DFT results

compound & symmetry & functional & result \\
\hline
Cd2Zn3S4Se & #160 & PET-MAD-S 1.6 (machine-learned potential) & elastic constant C44 19.05 GPa; Poisson's ratio (Hill average) 0.338; longitudinal speed of sound in a polycrystal 4.529 km/s; transverse speed of sound in a polycrystal 2.239 km/s; elastic Debye temperature 265.2 K \\
Cd2PI & #156 & PBEsol & elastic constant C44 1.67 GPa \\
sodium lithium indium antimonide (Na2Li4InSb) & #166 & MACE-MPA-0 (machine-learned potential) & elastic constant C44 17.31 GPa \\
CdZn5S5O & #156 & LDA & elastic constant C44 24.89 GPa; Poisson's ratio (Hill average) 0.386; longitudinal speed of sound in a polycrystal 4.930 km/s; transverse speed of sound in a polycrystal 2.125 km/s; elastic Debye temperature 272.3 K \\
vanadium manganese aluminum carbide (VMnAlC) & #187 & PET-OMat-S (machine-learned potential) & elastic constant C44 112.6 GPa \\
CsRb3WSeO6 & #143 & PET-OMat-S+D3(BJ) (machine-learned potential) & elastic constant C44 5.28 GPa; highest zone-centre vibration of the computed cell 868.5 cm⁻¹; energy of mixing from Cs4WSeO6 and Rb4WSeO6 in the P3 structure 5.910 meV/atom; Poisson's ratio (Hill average) 0.356; longitudinal speed of sound in a polycrystal 2.647 km/s; transverse speed of sound in a polycrystal 1.253 km/s \\
MnCo3 intermetallic & #123 & MEAM (force field) & elastic constant C44 111.1 GPa; Poisson's ratio (Hill average) 0.387; longitudinal speed of sound in a polycrystal 5.376 km/s; transverse speed of sound in a polycrystal 2.306 km/s; elastic Debye temperature 346.8 K \\
Tl3NS3 & #160 & PET-MAD-S 1.6 (machine-learned potential) & elastic constant C44 3.54 GPa; highest zone-centre vibration of the computed cell 662.7 cm⁻¹; Poisson's ratio (Hill average) 0.345; longitudinal speed of sound in a polycrystal 2.080 km/s; transverse speed of sound in a polycrystal 1.013 km/s; elastic Debye temperature 116.7 K \\